Calculated properties

At the PW6B95-D3(BJ)//ωB97X-D3(BJ) level, the gas-phase ligand exchange Mo(CH2CHCH2)Cp(CO)2 + AlCl3 → MoCpCl(CO)2 + Al(CH2CHCH2)Cl2 (remark: not checked against measurements) shows an enthalpy of the singlet transition state for step 1 of 2 relative to the separated reactants at 298 K of 25.3 kJ mol⁻¹. At the HSE06 on r2SCAN geometries level, an O atom (bonded to 2 In, 1 Ga and 1 Zn; 3.16 Å from the defect) at an O vacancy holding two H (charge 0; as two H on metals; the missing O was bonded to 1 Ga and 3 Zn; nearest metals Zn at 1.7 Å, Zn at 1.9 Å, Zn at 2.5 Å, Ga at 3.1 Å and In at 3.4 Å) in amorphous InGaZnO4 (a-InGaZnO4) (remark: such values missed their lab check; a learned potential made the glass) shows a C_Q(¹⁷O) of 2.95 MHz.